Simulation summary

Within DFT-PBEsol, an O atom occupying a N lattice site (site 1 of 2) in CN₂Ta₃ in P6̄m2 (1 in every 16 substituted) is found to have a density of states within about 0.4 eV of the Fermi energy of 0.336 states/eV per atom.

Within hybrid DFT (HSE06), Al substituting for Ge in Ta2Ge in Pnma (1 in 8) is found to have a density of states within about 0.4 eV of the Fermi energy of 0.274 states/eV per atom.

A neutral vacant Sn site (next to 3 Ge and 1 Si) in Ge₂Si₅Sn in P3m1 (48-site supercell) was studied in HSEsol, where its density of states within about 0.4 eV of the Fermi energy equals 0.119 states/eV per atom.

Ga substituting for Al in Cu2ZnAlSe4 in I-42m (1 in 4) was studied in DFT (r2SCAN), where its density of states within about 0.4 eV of the Fermi energy equals 0.496 states/eV per atom.